Calculated properties

* Sc5Ta2B12 in No. 12: r²SCAN E_form -0.9 eV/atom
* Pr2O2S in No. 139: r²SCAN+rVV10 (remark: 4f levels left out) theoretical bandgap 3.1 eV
* LaSeS in No. 14, temperature: 300: Boltzmann equation in PET-MAD, on a structure that the potential relaxed and DFT didn't relative weight of the Wigner coherence term in κ_lat at room temperature (BTE with an ML interatomic potential) 6.08 %, four-phonon scattering rate normalized to the total rate for heat-carrying phonons at room temperature (BTE with MLP force constants) 5.3 %, phonon mean free path at 50% cumulative lattice thermal conductivity at room temperature (BTE, machine-learning potential) 17.1 nm, phonon thermal conductivity along a at room temperature from the BTE with MLIP force constants 2.18 W m-1 K-1, κph,b (300 K, MLIP + BTE) 2.50 W m-1 K-1, κL along c at room temperature (MLIP-BTE) 2.29 W m-1 K-1
* B3 BeTe: r²SCAN mh* along the lightest direction 0.41 mₑ, mh* along the heaviest direction 0.41 mₑ, hole density-of-states effective mass 1.39 mₑ, splitting between the top two valence bands at the VBM 0.00 eV, closest approach in energy of the top valence band to the next lower band around the VBM 0.00 eV, energy separation between the VBM and the opposite-spin valence band edge 0.00 eV
* Ta3Be2AlC in Fd-3m: r²SCAN shear elastic modulus 152 GPa, Young modulus 365 GPa
* Ta2VO6 in P42/mnm: r²SCAN shear elastic modulus 95 GPa, Young modulus 247 GPa
* Zr7TaN8 in No. 194: isotropic Eliashberg theory in r²SCAN superconducting Tc within the isotropic approximation to Eliashberg theory 4.5 K
* MgHgSb4 in F222, (311) surface: r²SCAN+rVV10 surface formation energy 0.5 J/m^2
* Cu2GaBS4 in Pna21, (110) surface: r²SCAN surface formation energy 0.3 J/m^2
* Ni3PtSi4 in No. 11: r²SCAN total magnetic moment per atom 0.0 Bohr magnetons per atom
* Zn2AuGaSe4 in No. 121: r²SCAN E_form -0.6 eV/atom
* Ba2CdNbO6 in No. 87: r²SCAN crystallographic density Dx 6.49 g/cc, cohesive energy per atom 5.45 eV/atom, DOS at the Fermi level 0.354 per eV per atom
* Hg2MoO4 in No. 7, (10-2) face: r²SCAN surface formation energy 0.3 J/m^2
* Sc4Ga4Ti7GeNb4Sb4O48 in No. 8: HSE06 theoretical smallest valence-to-conduction band separation at the same k-point 3.47 eV
* SrOs3RhB4 in No. 2: r²SCAN V/N 13 Å³/atom
* LiNbCoGa in No. 216, carriers: electrons: a model fitted to full electron-phonon transport (PBEsol, on bands fitted to HSE06's, with spin-orbit coupling) maximum n-type power factor (direction-averaged, from a model fitted to full matrix elements) 20 μW/(cm K²)